crystal & symmetry & case & theory & remark & result \\
\hline
RuNiGe$_2$ & P2$_1$, #4 & (100)-oriented surface, 9.5 Å film & PBE & - & work function 4.4 eV \\
aluminium nitride (AlN) & - & (001) slab, about 10 Å thick, with B for the outermost Al & PBEsol & - & computed band gap 0.0 eV \\
FeRh$_2$Ni & P$\bar{6}$m2, #187 & (11$\bar{2}$0)-oriented surface, 6.5 Å film & PET-OMat-S (machine-learned potential) & - & surface energy 2.2 J/m2 \\
CoPtSi$_2$ & Pmn2$_1$, #31 & Pt-site Pd, 1 in 8 & PBEsol & - & density of states within about 0.4 eV of the Fermi level 0.262 states/eV per atom \\
PbGe$_3$ & P3m1, #156 & - & PET-MAD-S 1.6 (machine-learned potential) & - & volume 28 Å³/atom \\
lutetium nickel borocarbide (LuNi$_2$B$_2$C) & I4/mmm, #139 & (100)-oriented surface, 5.1 Å film & LDA & - & mean distance to the nearest neighbour 1.799 Å; distance between the film's outermost nuclei 3.571 Å; shortest distance between two atoms 1.440 Å \\
hafnium(IV) oxide (HfO$_2$) & P4$_2$/nmc, #137 & (100)-oriented surface, 7.1 Å film & LAK & doubtful: it includes the strain energy of another functional's geometry & surface energy 1.3 J/m2 \\
La2MgIn9 & P-3m1 & - & r2SCAN+D3(BJ)-ATM & - & density of states within about 0.4 eV of the Fermi level 0.471 states/eV per atom \\
barium metatantalate (BaTa$_2$O$_6$) & Pbam, #55 & (100)-oriented surface, 12.2 Å film & HSE06@PBE & - & electron affinity 2.5 eV \\
Al$_2$PAs & Pm, #6 & - & r2SCAN & - & lattice constant a 6.825 Å; lattice constant b 3.941 Å; lattice constant c 9.653 Å; β of the conventional cell 90.01 ° \\
Sr$_2$PbTiO$_6$ & I4/m, #87 & - & SCAN & doubtful: it includes the strain energy of another functional's geometry & energy of formation -2.7 eV/atom \\
GaAl$_3$N$_4$ & Pmn2$_1$, #31 & (100)-oriented surface, 6.3 Å film & PBE & doubtful: it includes the strain energy of another functional's geometry & surface energy 2.1 J/m2 \\